Crystal & Case & Theory & Remark & Electronic energy of the post-reactive complex measured from the reactants at infinite separation [kJ/mol] \\
\hline
F⁻-mediated splitting of SiH$_2$(GeH$_3$)-GeH$_3$ (SiGe model cluster) at its Si–Ge bond under aqueous conditions & 6 additional explicit water molecules, 1 M etchant, associative mechanism & ωB97M-V/SMD//B3LYP-D4 & this method missed its lab check & -72.4 \\
aqueous cleavage of the Si-O bond of Si(OH)F2-OH by two HF & associative route in 1 M pre-associated etchant with 3 extra explicit solvent waters & ωB97M-V/SMD//B3LYP-D4 & this method missed its lab check & -88.0 \\
wet-etch step in which water, with the help of H$_3$PO$_4$(aq), cleaves the B-O bond of B(OH)$_2$-OSi(OH)$_3$ (model cluster for borosilicate glass) & 3 additional explicit water molecules, 1 M etchant, associative mechanism & ωB97M-V/SMD//B3LYP-D4 & this method missed its lab check & -53.0 \\
Ti–O bond cleavage in Ti(OH)$_3$-OTi(OH)$_3$ (a cluster model of TiO$_2$) by HF$_2$⁻ in aqueous solution & 2 additional explicit H₂O, etchant at 1 mol L⁻¹, path starting with binding of the new group at the metal center & ωB97M-V/SMD//B3LYP-D4 & this method missed its lab check; includes the metal's uptake of water; the metal may hold too few waters; forms with a further bridge, which can be much lower, were left out & -111.8 \\
aqueous-phase reaction of OH⁻ and N(CH$_3$)$_4$⁺ with the silicon cluster model SiH(SiH$_3$)(OH)-SiH$_3$ that breaks the Si–Si bond & associative route in 1 M pre-associated etchant with 3 extra explicit solvent waters & ωB97M-V/SMD//B3LYP-D4 & this method missed its lab check & -169.4 \\
the aqueous cleavage of the Si-O bond of Si(CH2Cl)(CH3)2-OSiH3 (a cluster model of a silylated oxide or low-k film) by water & 3 further explicit waters, in pure water, associative path & ωB97M-V/SMD//B3LYP-D4 & this method missed its lab check & -13.2 \\
aqueous etching reaction in which HF acts with H$_3$PO$_4$ to split the Si–N bond of Si(NH$_2$)(OH)$_2$-N(SiH$_3$)$_2$ (a model cluster for Si3N4) & associative route in 1 M pre-associated etchant with 3 extra explicit solvent waters & ωB97M-V/SMD//B3LYP-D4 & this method missed its lab check & -142.4 \\
Si–Sb bond rupture of SiH$_2$(OH)–SbH$_2$, a Si:Sb cluster model, by water-solvated NH$_2$O⁻ & 3 additional explicit water molecules, 1 M etchant, associative mechanism & ωB97M-V/SMD//B3LYP-D4 & this method missed its lab check & -130.8 \\
Si–O bond scission of Si(CH$_3$)$_2$–O by aqueous H$_3$PO$_4$ in cyclic Si(CH$_3$)$_2$O(SiH$_2$O) (cluster model for a low-dielectric-constant organosilicate) & 3 additional explicit water molecules, 1 M etchant, associative mechanism & ωB97M-V/SMD//B3LYP-D4 & this method missed its lab check & -147.3 \\
Si–Sn bond cleavage in SiF$_3$-SnH$_3$ (a cluster model of SiGeSn) by HF in aqueous solution & 3 additional explicit water molecules, 1 M etchant, associative mechanism & ωB97M-V/SMD//B3LYP-D4 & this method missed its lab check & -146.8 \\
the aqueous cleavage of the In-As bond of In(OH)2(H2O)-AsH2 (a cluster model of InAs) by HF & 6 further explicit waters, etchant at 1 mol/L, a path on which the metal first binds the new group & ωB97M-V/SMD//B3LYP-D4 & this method missed its lab check; includes the metal's uptake of water; the metal may hold too few waters & -81.3 \\
Ge–O bond cleavage in Ge(OH)$_3$-OGe(OH)$_3$ (a cluster model of GeO$_2$) by H$_3$PO$_4$ in aqueous solution & 2 additional explicit water molecules, 1 M etchant, associative mechanism & ωB97M-V/SMD//B3LYP-D4 & this method missed its lab check & -59.6 \\
the aqueous cleavage of the Si-O bond of Si(OSiH3)3-OH (a cluster model of SiO2) by HO2⁻ (keeping its O-O bond) & 3 further explicit waters, etchant at 1 mol/L, associative path & ωB97M-V/SMD//B3LYP-D4 & this method missed its lab check & -41.2 \\